- clean Rh(111), recoil ejection of Rh from the surface, topmost Rh atom kicked along the outward surface normal, bonded by 9 Rh-Rh bonds, 0.75 nm² supercell, T = 0 K: r²SCAN molecular dynamics (remark: not checked against measurements) outward kinetic energy left to the Rh once it has escaped (estimated after a recoil of 7.48 eV) 0.32 eV, outward kinetic energy left to the Rh once it has escaped (estimated after a recoil of 9.935 eV) 2.81 eV